Computed values

Formula & Symmetry & Theory & Field gradient Vzz (Nb) [×10²¹ V/m²] & Field gradient's asymmetry (Nb) & Quadrupole coupling size (Nb) [MHz] & Highest NQR line (Nb) [MHz] \\
\hline
GeNb2O6 & R3m & r²SCAN & 10.5 & 0.51 & 80.9 & 13.2 \\